Calculated properties

Task: estimate the r2SCAN result for cubic perovskite ZrCaO3 (at 1.5 GPa).
Answer: me* 0.52 m_e

Q: What does SevenNet-l3i5 (machine-learned potential) give for tetragonal ZrO2?
A: The ΔEf is -3.3 eV/atom.
When ZrO2 (phase not stated) is measured, the formation enthalpy is -260 kcal/mol.

Task: estimate the PBEsol result for L12 Al3Lu.
Answer: mean density of states in a window of roughly ±0.2 eV centred on EF 0.337 states/eV per atom

Q: What does PBE give for AlGa4ScN6 (Cm)?
A: The ΔEf is -0.8 eV/atom.